Calculated properties

reduced-density amorphous SiO$_{2}$, reaction Si-O + H2 → Si-H + H-O of one molecule with one Si-O bond, at one 1.61 Å bond picked as typical, with the attacked Si bonded to 4 O, and the leaving O to 2 Si at an angle of 146° to the bond / PBE0-D3(BJ) on r2SCAN+rVV10 geometries (remark: the glass is a bond-switching model; the attacked bond doesn't fully break) / calculated supercell bandgap at the Γ point in the transition state 7.25 eV / calculated band gap E$_{g}$ of the simulation cell (Γ point, product) 7.79 eV
initially bare Al(111), then modified (added F: 14.5 per nm²), recoil ejection of F from the surface, kick along the outward normal to the F atom, which has 1 F-Al bond to the surface and is outermost, 0.83 nm² cell at 0 K / r2SCAN+rVV10 on r2SCAN geometries (remark: the same calculation in r2SCAN missed its lab check on differences between elements' cohesive energies) / vertical dissociation energy for removing a neutral fluorine atom at fixed geometry 7.07 eV
amorphous ternary oxide containing indium and zinc in a mole ratio of 5 to 1, In atom (with a share of the trapped electrons; neighbours O at 2.16, 2.20, 2.21 and 2.22 Å; nearest metal In at 2.88 Å; 1.73 Å from the defect) at an O vacancy (charge 0; the missing O was bonded to 3 In; nearest metals In at 1.6 Å, In at 1.7 Å, In at 2.0 Å and In at 3.8 Å) / DFT-r2SCAN (remark: such values missed their lab check, which had only other elements; a learned potential made the glass) / ¹¹⁵In quadrupolar coupling constant C_Q 186 MHz / asymmetry parameter of the nuclear quadrupole interaction 0.45
the reaction CH3C(CH)O* → CH3C(C)O* + H* on Pt(111) / optB88-vdW//rev-vdW-DF2 (remark: the same calculation in rev-vdW-DF2 missed its lab check) / E$_{TS}$ − E$_{IS}$, with the adsorbed reactant as initial state 0.82 eV
planar-constrained hexagonal h-Al$_{0.75}$Sc$_{0.25}$N with 2.08% of the cations replaced by Zn and 2.08% by Hf, stress-free, one quasi-random Al34Sc12HfZnN48 cell / r2SCAN+rVV10 / mean net Bader charge of Al 2.51 e / mean net Bader charge of Sc 1.88 e / mean net Bader charge of Zn 1.13 e / mean net Bader charge of Hf 2.37 e / mean net Bader charge of N -2.32 e
Mn solute at the Mo(110)∥BLG coincidence-lattice interface, one solute atom per 1.12 nm², matched at 16:22 surface cells, rotated by 6.2°, graphene strained by -0.1% and -2.6% / r2SCAN+rVV10 (remark: not checked against measurements; an idealized interface, with no sites tried inside the graphene) / free-surface segregation energy from a substitutional site in bulk Mo (negative if bound) (solute on the graphene fracture surface) 2.77 eV
InAlP$_{2}$ in the P-4m2 structure with 12.5% Si occupancy of the In sublattice (1.4×10²¹ cm⁻³), ordered alloy, periodic array of neutral dopants, at the undoped r2SCAN lattice, no spin-orbit coupling / HSE06 on r2SCAN geometries (remark: not checked against measurements) / VBM shift upon doping, with host-core alignment -0.086 eV / fraction of spectral weight preserved at the valence band edge 91 % / VBM weight on Si 0.4 % / conduction-band shift ΔE$_{c}$ relative to the undoped crystal, aligned at the host cores -0.199 eV / conduction-band-edge spectral weight after doping 92 % / Si character at the bottom of the conduction band 7.8 %
monoclinic (P21/c) HfO2 with S on 3.12% of the anion sites, stress-free, Hf32O62S2 cell / r2SCAN+rVV10 (remark: not checked against measurements) / pseudocubic short-axis length 5.107 angstrom / median of the three pseudocubic lattice parameters 5.215 angstrom / pseudocubic long-axis length 5.241 angstrom
amorphous InGaZnO_x (In/Ga/Zn molar ratio 2/1/2), O atom (bonded to 1 In and 2 Ga; 3.70 Å from the defect) at interstitial H (charge +1; as a hydroxyl; nearest metals Ga at 2.5 Å, Ga at 2.5 Å, Zn at 2.6 Å, In at 2.7 Å and In at 2.7 Å) / DFT-r2SCAN (remark: not checked against measurements; a learned potential made the glass; includes a lasting rearrangement of the glass; without the cell's charged background, about 0.2 eV higher per unit of positive charge; with the core hole its sign may differ) / O 1s binding energy shift without final-state effects, relative to the O average in the defect-free film 0.09 eV / defect-induced initial-state shift in the O 1s binding energy of the same atom 0.02 eV
Si$_{2}$V in P6$_{2}$22, one S atom captured by the V monovacancy, S next to 6 Si and 1 V / DFT-r2SCAN (remark: rough, from a coarse k-mesh) / relaxation volume 8.6 Å³
intermediate of the gas-phase ligand exchange Sc(Me-amd)3 + AlH3 → ScH(Me-amd)2 + AlH2(Me-amd), singlet, with both the old and the new bonds; Me-amd: N,N'-dimethylacetamidinate / ωB97X-D3(BJ) / r(Al–N) for the bond made in the reaction 1.94 angstrom / MBO(Al–N) for the bond formed during the reaction 0.63
the reaction C2H2* + O* → CHC* + OH* on Rh(100) / harmonic transition-state theory on r2SCAN+rVV10//rev-vdW-DF2 (remark: the same calculation in rev-vdW-DF2 missed its lab check on barriers) / log10 of the forward rate coefficient in s⁻¹ per surface site at 200 °C, for unit coverages of the reactants -0.6 / log10 of the forward rate coefficient in s⁻¹ per surface site at 300 °C, for unit coverages of the reactants 1.7 / log10 of the forward rate coefficient in s⁻¹ per surface site at 400 °C, for unit coverages of the reactants 3.4 / log10 of the site-normalized backward rate constant in s⁻¹ at unit coverages, 300 °C 1.8
Cu in Fm-3m, randomly placed Co atoms on Cu sites, 2.9 per 100 lattice sites, begun with parallel moments, atoms at rest, averaged over directions, two spin channels in parallel / PBEsol + Kubo-Greenwood (remark: spin mixing could raise it severalfold; functionals differ widely on it; a cell was relaxed with other moments than it ended with) / residual resistivity ρ$_{0}$ 2.9 μΩ·cm / concentration-normalised residual resistivity of the defects 1.0 μΩ cm per % of sites
rutile GeO$_{2}$, Y-for-Ge substitution ($\mathrm{Y_{Ge}}$), net spin 2 μB at charge +1 and 1 μB at charge 0 / DD-r2SCAN (remark: from an extrapolated curve; such values missed their lab check) / Franck–Condon relaxation energy in charge state +1 after a vertical transition from charge state 0 1.25 eV / Huang–Rhys factor in charge state +1, starting from the geometry of charge state 0 30
diamond cubic Si in Fd-3m, Ga on Si's site next to Pt on Si's site, charge 0, spin 1/2, about Cs symmetry, nucleus: Si with 3 Si at 2.34 to 2.36 Å and 1 Ga at 2.39 Å, 4.01 Å from the atom with the most spin / PBEsol on HSE06 geometries / Voronoi spin population of the atom 0.040 electrons
hydrogen ingress at the Al/Ru-terminated (110) face of RuAl, the most weakly bound atom of an adsorbed layer of 10.5 H atoms/nm² (8 per cell), with the others left on the surface, from its most stable site up to 2.15 Å deep to that 2.15 to 4.3 Å deep, no tunneling / RPBE + harmonic transition-state theory on rescaled rev-vdW-DF2 geometries and vibrations (remark: not checked against measurements) / decimal logarithm of the rate constant k in reciprocal seconds at 200 °C 11.9 / decimal logarithm of the rate constant k in reciprocal seconds at 300 °C 12.2 / decimal logarithm of the rate constant k in reciprocal seconds at 400 °C 12.3
gaseous Fe(iPr-amd)2, name: bis(N,N'-diisopropylacetamidinato)iron / ωB97M-V//ωB97X-D3(BJ) (remark: not checked against measurements) / ionisation energy (vertical) 6.36 eV / adiabatic ionization energy 6.12 eV
zircon-type HfO$_{4}$Si, Ni-for-Hf substitution ($\mathrm{Ni_{Hf}}$), net spin 3 μB at charge -1 and 2 μB at charge -2 / DFT-r2SCAN (remark: this method missed its lab check) / (1-/2-) thermodynamic transition level above the valence band edge 1.31 eV / (1-/2-) thermodynamic transition level below the conduction band edge 4.68 eV
the reaction chd* → cyclo[CH2CHCHCHCHCH]* + H* on Ir(111) precovered with 2.5 Me-amd per nm², 1.61 nm² cell, Me-amd: N,N'-dimethylacetamidinate, chd: 1,3-cyclohexadiene / optB88-vdW//rev-vdW-DF2 (remark: the same calculation in rev-vdW-DF2 missed its lab check on clean surfaces' barriers; the clean surface's cell may differ in width) / transition-state energy relative to that on the clean surface, both referenced to the gas phase 1.14 eV
amorphous ternary oxide containing indium and gallium in a mole ratio of 1 to 1, In atom (bonded to 5 O at 2.05 to 2.37 Å) (the lower in coupling of 2 such), defect-free, quenched sample 8 / r2SCAN with semicore states (remark: such values missed their lab check, which had only other elements; a learned potential made the glass) / ¹¹⁵In quadrupolar coupling constant C_Q -282 MHz
an extra Cl atom in amorphous Ta4N, in one cell, at the highest saddle of the easiest endless path, with nearby atoms Ta 2.30, Ta 2.30, Ta 2.41, Ta 2.51, Ta 2.79, Ta 2.80 Å away, without zero-point energy / DFT-r2SCAN (remark: not checked against measurements; for H in metallic glasses such barriers are mostly above the measured ones; a learned potential made the glass) / overall activation barrier per atom for permeation from Cl$_{2}$ in the gas phase 3.03 eV
corundum (Al$_{2}$O$_{3}$), defect pair of a F-for-O substitution and a Ge-for-Al substitution ($\mathrm{F_{O}}$–$\mathrm{Ge_{Al}}$), charge -1, spin 1/2, about C1 symmetry / r2SCAN on HSE06 geometries (remark: this charge is never the stable one) / total spin population on the Al atoms 0.06 electrons / total spin population on the F atoms 0.01 electrons / total spin population on the Ge atoms 0.56 electrons / total spin population on the O atoms 0.37 electrons
the gas-phase oxidative addition Ru(PhEt) + H2S → RuH(PhEt)(SH), PhEt: ethylbenzene / PW6B95-D3(BJ)//ωB97X-D3(BJ) (ωB97X-V for some structures) (remark: the same calculation in ωB97M-V missed its lab check on activation energies; spin-contaminated) / ΔH‡(298 K) relative to separated reactants on the singlet surface -53.1 kJ/mol
polar o-ZrO$_{2}$ with 12.5% of the cations replaced by Ce, clamped to the polar phase's (111) plane at 0% biaxial strain, in its own lowest orientation, one quasi-random Zr28Ce4O64 cell / r2SCAN+rVV10 / mean net Bader charge of Ce 2.41 e / mean net Bader charge of Zr 2.69 e / mean net Bader charge of O -1.33 e
Al(C$_{2}$H$_{5}$)F$_{2}$* → Al(C$_{2}$H$_{5}$)F* + F* on the Al-terminated NiAl(100) surface / RPBE//rev-vdW-DF2 / E$_{TS}$ − E$_{IS}$, with the adsorbed reactant as initial state 0.32 eV / transition-state energy referenced to the vapor-phase reactant -1.51 eV
zinc blende AsGa, interstitial Ru atom ($\mathrm{Ru_{i}}$), net spin 1 μB at charge +1 and 2 μB at charge 0 / DD-r2SCAN + one-dimensional multiphonon theory with HSE06 coupling (remark: the carrier changes its orbital on the way; from an extrapolated curve; other routes probably dominate; such values missed their lab check badly, and real capture can be far faster) / hole capture cross-section σ$_{p}$ at 300 K via direct multiphonon emission, defect charge q = 0 before capture 1.1e-20 cm²
amorphous Ga$_{2}$O$_{3}$, Ga atom (bonded to 6 O at 1.95 to 2.09 Å), defect-free, quenched sample 8 / LAK on r2SCAN geometries (remark: such values missed their lab check; a learned potential made the glass) / NQCC C_Q for Ga-71 -7.3 MHz
ordered Hf$_{0.5}$Zr$_{0.5}$O$_{2}$ in Pc, defect pair of an O-site vacancy and a Zr-site vacancy ($\mathrm{V_{O}}$–$\mathrm{V_{Zr}}$), on the O site with 1 Hf + 2 Zr neighbours at a mean 2.11 Å, net spin 1 μB at charge -1 and 0 μB at charge -2 / DFT-r2SCAN (remark: one charge is never the lowest (negative U); the carrier changes its orbital on the way; the host also self-traps holes; from an extrapolated curve; such barriers missed their lab check, and real ones can be far lower) / classical barrier for hole capture at charge state -2 (configuration-coordinate diagram) 0.01 eV
reaction ZrF$_{4}$* + SiH$_{3}$* → ZrF$_{3}$* + SiH$_{3}$F* on ZrSi$_{2}$(021) with Si termination (axis convention c < a < b) / harmonic transition-state theory on r2SCAN+rVV10//rev-vdW-DF2 (remark: the same calculation in rev-vdW-DF2 missed its lab check on barriers; the saddle is only one stage's, and another may be higher; DFT didn't follow the whole path) / log10 of the forward rate coefficient in s⁻¹ per surface site at 200 °C, for unit coverages of the reactants -1.3 / log10 of the forward rate coefficient in s⁻¹ per surface site at 300 °C, for unit coverages of the reactants 1.3 / log10 of the forward rate coefficient in s⁻¹ per surface site at 400 °C, for unit coverages of the reactants 3.1 / log10 of the site-normalized backward rate constant in s⁻¹ at unit coverages, 300 °C 8.8
amorphous Ga-Zn oxide (Ga:Zn = 1:5), O atom (bonded to 1 Ga and 2 Zn; to 2 Ga and 2 Zn without the defect; 3.96 Å from the defect) at interstitial H (charge +1; as a hydroxyl; nearest metals Zn at 2.4 Å, Ga at 2.5 Å, Zn at 2.6 Å, Zn at 2.6 Å and Zn at 2.8 Å) / DFT-r2SCAN (remark: not checked against measurements; a learned potential made the glass; includes a lasting rearrangement of the glass; without the cell's charged background, about 0.2 eV higher per unit of positive charge; with the core hole its sign may differ) / O 1s binding energy shift without final-state effects, relative to the O average in the defect-free film 0.07 eV / defect-induced initial-state shift in the O 1s binding energy of the same atom -0.21 eV
bare (100) face of TiN, Mg atom (bonded to 6 C, and to N of the surface) of intact adsorbed MgCp2, coverage 0.86 per nm² / r2SCAN on r2SCAN+rVV10 geometries (remark: partly dissociated, with a bond stretched by over 18%) / initial-state Bader charge of Mg (no core hole) 1.62 e / net Bader charge of the core-ionized magnesium atom, core-hole charge included 1.72 e / number of electrons gained by the adsorbate on core-hole formation from Bader analysis, which overestimates the charge transfer 0.80
the gas-phase ligand exchange Ti(N(CH3)2)2Cl2 + Si2H6 → TiH(N(CH3)2)2Cl + SiH3SiH2Cl / ωB97M-V//ωB97X-D3(BJ) / Eckart-barrier tunneling enhancement factor at the highest saddle point at 100 °C 1 / Eckart-barrier tunneling enhancement factor at the highest saddle point at 200 °C 1 / Eckart-barrier tunneling enhancement factor at the highest saddle point at 300 °C 1 / Eckart-barrier tunneling enhancement factor at the highest saddle point at 400 °C 1